Simulation summary

Within HSE06, V2CGe (space group C2/m, No. 12) (remark: doubtful: it includes the strain energy of another functional's geometry) is found to have a total energy with respect to the P63/mmc structure of 107.3 meV atom⁻¹.

ordered Ba1.5Sr0.5HfS4 (space group C2, No. 5) was studied in MACE-MPA-0 (machine-learned potential), where its average volume per atom equals 31 Å³ per atom.

Within rev-vdW-DF2, V3S2 (space group I4/mmm, No. 139) is found to have an E_f of -0.8 eV per atom.

CaMgSbH (space group P4/nmm, No. 129) was studied in r²SCAN, where its average electron effective mass equals 0.36 m_e.